{"compound": "one F atom replacing one O atom in amorphous Ga-Zn oxide (Ga:Zn atomic ratio 1:5)", "system": "at an O position whose bonds to Zn were 1.82, 2.05, 2.12 and 2.18 Å long before the defect was created", "method": "HSE06 hybrid DFT", "remark": "a learned potential made the glass; not checked against measurements; one site in one model", "O-vacancy filling reaction energy vs. ½F2 (q_empty = 0, q_filled = +1, EF at CBM, favorable below zero) [eV]": -4.22}
{"compound": "N on O's site in amorphous In-Ga oxide (In:Ga = 1:5)", "system": "mean over sites", "method": "HISS", "remark": "a learned potential made the glass; not checked against measurements, and a related check on crystals missed; the sites that gave a value needn't be typical", "O-vacancy filling reaction energy vs. ½N2 (q_empty = +2, q_filled = -1, EF at CBM, favorable below zero) [eV]": -2.69}